At the PBEsol level, CdGa4P4Se (R3m) (constrained to the CdAl4P4Se lattice) shows a calculated band gap of 1.13 eV.
At the HSE12s level, Al5C3N (P63mc) shows a calculated smallest direct gap of 2.461 eV.
According to HSE12, Ta2Mn2Ir3Rh (Fmmm) has a density of states within about 0.2 eV of the Fermi level of 0.249 states/eV per atom, a spin polarisation near the Fermi level of -65.32 % and a largest spin moment on one atom of 4.218 μB.
At the LDA level, Sn7STe6 (R-3m) shows a volume of 29.3 Å³/atom.
At the HSE06 level, GaAlAs2Sb4 (Cm) shows a volume of 25.3 Å³/atom.
At the HSE06+BSE level, CsRbNa2Ti2O6 (Amm2) (under uniaxial strain of +3.6% in the [100] direction) shows a binding energy of the lowest direct exciton of 1.517 eV, an energy of the lowest bright exciton of 3.822 eV and a refractive index at 589 nm with excitons of 1.971.
At the PET-OMAD-S+D3(BJ) (machine-learned potential) level, H3SI (R3m) shows a highest zone-centre vibration of the computed cell of 2078 cm⁻¹.
At the r2SCAN level, HgZnSn2As4 (I-4) (on the lattice of HgZnSn2Sb4) shows a lowest optical phonon at the zone centre (negative if imaginary) of 32.94 cm⁻¹.
At the TPSS level, wurtzite CdSe (P63mc) (+1.5% uniaxial strain along [11-20]) shows a calculated band gap of 0.79 eV. Experimentally, unstrained CdSe (hexagonal, P63mc) has a band gap of 1.74 eV.
According to r2SCAN, Mg3BeSe4 (P-43m) has an energy of formation of -1.29 eV/atom.
According to LDA, MoSe3 (P6_322) has a density of states within about 0.2 eV of the Fermi level of 0.751 states/eV per atom.
According to PET-MAD-S 1.6 (machine-learned potential), Ca2AuN (R3m) has a bulk modulus of 62 GPa.